Within r2SCAN+U shifted to the HSE06 gap, Ni3(AsO4)2 (space group Cmce) is found to have a refractive index at 589 nm (along a) of 1.98, a refractive index at 589 nm (along b) of 1.95 and a refractive index at 589 nm (along c) of 1.98.
Within r2SCAN, TiCo4Ga (space group F-43m) is found to have a field gradient Vzz (Ti) of 0.00 ×10²¹ V/m², a field gradient Vzz (Co) of -5.67 ×10²¹ V/m², a field gradient's asymmetry (Co) of 0.00, a quadrupole coupling size (Co) of 57.5 MHz, a highest NQR line (Co) of 12.3 MHz and a field gradient Vzz (Ga) of 0.00 ×10²¹ V/m².
KLiCeBr6 (space group P-31c) was studied in r2SCAN+rVV10, where its formation energy equals -1.80 eV/atom.
PbBi2Se2S2 (space group R-3m) was studied in r2SCAN+rVV10, where its hole mass (in the ab plane) equals 0.29 m_e and its hole mass (along c) equals 0.50 m_e.
Within r2SCAN, V2Ni5Pt2 (space group P-1) is found to have a states at Fermi level with spin-orbit coupling of 0.92 per eV per atom and a cohesive energy with spin-orbit coupling of 4.96 eV/atom.
Within r2SCAN, YNi3Cu2 (space group P6/mmm) is found to have a volume of 13.6 Å³/atom.
Na3P11 (space group Pbcn) was studied in HSE06, where its calculated least direct gap equals 2.58 eV and its calculated band gap with spin-orbit coupling equals 2.58 eV.
Within r2SCAN, Sr4Ti3O10 (space group I4/mmm) is found to have a bulk over shear modulus of 1.64, a longitudinal sound speed of 7.63 km/s, a transverse sound speed of 4.42 km/s, a mean sound speed of 4.91 km/s, a Debye temperature of 628 K and a minimum lattice thermal conductivity of 1.7 W/(m K).